Simulation summary

formula  system  method  remark  result
a-SiO₂ with an OH site density of 4.1 sites/nm²  reaction [C4H7O2]* + Ru(EtCp)2 → EtCp* + [C4H7O2]Ru(EtCp) (Ru(EtCp)2 = bis(ethylcyclopentadienyl)ruthenium) at a full inhibitor layer of butanoic acid (bound by nPrCOOH + OH* → C4H7O2* + H2O; 3.4 per nm²), less one molecule per cell,, surface cell area 1.45 nm²  optB88-vdW//r²SCAN+rVV10  not checked against measurements; one patch of a glass that a learned potential made; the slab has a lower form  E(adsorbed products) − E(separated reactants) 1.47 eV; energy of the separated products relative to the separated reactants 2.52 eV
bare Cu(111)  reaction AlMe3 → AlMe2* + Me* (AlMe3 = trimethylaluminium) at a full inhibitor layer of acetic acid (bound by AcOH → C2H3O2* + ½ H2; 6.7 per nm²), less one molecule per cell,, 1.48 nm² cell  r²SCAN+rVV10  not checked against measurements; the inhibitors move aside, over an unknown barrier  E(adsorbed products) − E(separated reactants) -2.17 eV
the reaction Ti(CH3CH(CH3)O)* → Ti(CH3C(CH3)O)* + H* on N/Ti-terminated TiN(100)  -  RPBE//rev-vdW-DF2  this method puts whole depositions too far uphill  reaction energy with each species adsorbed separately 0.89 eV
amorphous MgSiO3  reaction Si-O + H2O → Si-OH + H-O of one molecule with one Si-O bond, at one 1.6 Å bond picked for a low transition state, with the attacked Si bonded to 4 O, and the leaving O to 1 Si and 3 Mg at angles of 116°, 118° and 139° to the bond  rev-vdW-DF2 on r²SCAN+rVV10 geometries  the same calculation in r2SCAN+rVV10 missed its lab check on reaction energies; a learned potential made the glass; other bonds change too; the search is unsure in glasses with a metal; the attacked bond doesn't fully break; counted from a lower form of the glass  reaction energy relative to the gas-phase molecule and the pristine glass (negative = exothermic) -0.07 eV
the reaction Sc(C2H5)Cl2* → Sc(C2H4)Cl2* + H* on Al/Sc-terminated Al3Sc(111)  -  optB88-vdW//rev-vdW-DF2  this method puts whole depositions too far uphill  reaction energy with each species adsorbed separately 0.18 eV
clean m-HfO₂(1̄11)  ligand transfer O* + SO2Cl2 → O-SO2Cl* + Cl*, which hands Cl to a top Hf atom (originally bonded to 6 O), 1.31 nm² supercell  rev-vdW-DF2//r²SCAN+rVV10  not checked against measurements; the ligand ends on another atom  reaction energy from the separated reactants to the product -2.02 eV; reaction energy ΔE = E(product) − E(separated reactants), most favorable site found -2.82 eV
amorphous InGaZnO₄ surface bearing 6.9 OH groups per nm²  reaction O-TaCl4* + H2O → O-TaCl3(OH)* + HCl (co-reactant's ligand exchange; following O-H* + TaCl5 → O-TaCl4* + HCl; the grafted Ta is bonded to one O and one OH of the surface), 1.16 nm² supercell  ωB97M-V//r²SCAN+rVV10  not checked against measurements; one patch of a glass that a learned potential made  overall reaction energy, from separated reactants to separated products 0.07 eV; energy of the adsorbed products relative to the separated reactants, before desorption -0.26 eV; ΔE_des of the gaseous product 0.33 eV
amorphous hydrogenated silicon carbonitride (a-SiCN:H) containing 39 at.% hydrogen (Si₃₆N₂₂C₂₈H₅₄ model)  reaction Si-C + H2 → Si-H + H-C of one molecule with one Si-C bond, average of 3 typical bonds  r²SCAN on r²SCAN+rVV10 geometries  the same calculation in r2SCAN+rVV10 missed its lab check on reaction energies; the glass is a bond-switching model  reaction energy relative to the gas-phase molecule and the pristine glass (negative = exothermic) 1.59 eV
bare W(110)  reaction Hf(NEtMe)4 → C12H31HfN4* + H* (by C-H scission; Hf(NEtMe)4 = tetrakis(ethylmethylamido)hafnium) at a full inhibitor layer of aniline (bound by aniline → C6H6N* + ½ H2; 2.0 per nm²), less one molecule per cell,, 1.48 nm² cell  r²SCAN+rVV10  not checked against measurements  E(adsorbed products) − E(separated reactants) -2.78 eV
bond scission of adsorbed BF₂ that gives BF* and F* on molybdenum (110)  -  optB88-vdW//rev-vdW-DF2  not checked against measurements  reaction energy with each species adsorbed separately -0.51 eV
bond scission of adsorbed CF₃CHO that gives CF₃CO* and H* on ruthenium (0001)  -  optB88-vdW//rev-vdW-DF2  not checked against measurements  reaction energy with each species adsorbed separately -0.26 eV
surface reaction Al(CH₃CH(CH₂)CH₃)2Cl(ads) → Al(CH₃CH(CH₂)CH₃)Cl(ads) + CH₃CH(CH₂)CH₃(ads) on γ-TiAl(110) with Al termination  -  r²SCAN+rVV10//rev-vdW-DF2  this method puts whole depositions too far uphill; the slab's lower magnetic state isn't used  reaction energy with each species adsorbed separately -0.01 eV